DFT-PBEsol predicts that a (100) thin film of GeSiW (~8 Å thick) has an E$_{vac}$ − E$_F$ of 4.9 eV.